DFT results

Q: What does HSE06@PBE give for the (001) surface of PbSeO3 (space group P21/m) (19.2 Å film) (remark: doubtful: the cells may differ in a second way, such as a distortion that only some of them made, so their differences needn't come from the stated change)?
A: The E_vac − E_CBM is 2.3 eV.

Task: estimate the r2SCAN+D3(BJ) result for monoclinic Hf4ZrSe10 (space group No. 12) (remark: doubtful).
Answer: hole effective mass m_h* harmonically averaged over directions 0.552 mₑ